[r2SCAN+rVV10 with HSE06 band edges] Ga2TeSe2 in I41md, Te vacancy, in the growth that favours it most (remark: further charges may be stable): formation energy in the +2 charge state with the Fermi level at the valence band maximum = 1.83 eV, formation energy in the +1 charge state with the Fermi level at the valence band maximum = 2.15 eV, formation energy in the 0 charge state with the Fermi level at the valence band maximum = 2.06 eV, formation energy in the -1 charge state with the Fermi level at the valence band maximum = 3.52 eV, formation energy in the -2 charge state with the Fermi level at the valence band maximum = 5.30 eV
[DFT-r2SCAN] ZnSrBa(0 0 1) in I4mm, outermost layer Sr, subsurface Zn: workfunction = 2.77 eV
[r2SCAN+rVV10] CsAlBr4 (cesium tetrabromoaluminate) in Pnma, (0 0 1) facet, outermost layer Br, subsurface Br and CsBr2, from the bulk band edges: ionization potential = 7.57 eV
[DD-RSH-CAM] Ba2NH (barium nitride hydride) in R-3m, sulfur at the nitrogen position (S_{N}) (remark: further charges may be stable): ε(+1/0) − Ev = 2.41 eV, Ec − ε(+1/0) = 0.00 eV
[r2SCAN+rVV10] β-tellurium dioxide(0 2 1), outermost layer O, subsurface Te: surface energy γ = 0.28 J/m²
[DFT-r2SCAN] B19 IrMo(0 0 1), outermost layer Ir, subsurface Mo: mean of the two principal surface stresses (tension positive) = 3.7 N/m
[DFT-r2SCAN] WCuO3F2(1 0 -1) in P21/m, outermost layer 2 F, subsurface W, from the bulk band edges: ionization potential = 7.80 eV
[DFT-r2SCAN] HfSiO4 (hafnium silicate) in I41/amd, titanium at the hafnium position neighboring a hafnium vacancy (Ti_{Hf}–V_{Hf}) (remark: the host may rearrange around Ti_Hf–v_Hf(+1)): ε(+1/0) − Ev = 0.22 eV